Simulation summary

With TASK, we obtain for an O vacancy with added H and F near the interface of amorphous HfO2 on amorphous SiO2 (1.2 Å into the amorphous HfO2 from interface 1) (remark: one site in one model; the same calculation in HSE06 missed its lab check) a transition level above valence band of amorphous HfO2 (+2/0) of 2.70 eV.